Calculated properties

Formula	Space group	Method	Mean atomic volume [Å³ per atom]
CsNb6W3Si18N36	P-6m2	DFT-r2SCAN	14
Ba₆La₃Cu₆Ta₃O₂₅	Cmmm, no. 65	r²SCAN+U	13
BaPd₂Bi₂	P2₁/m, no. 11	r²SCAN+rVV10	26
Ni₈Nb₁₅WO₄₈	P1, no. 1	r²SCAN+U	11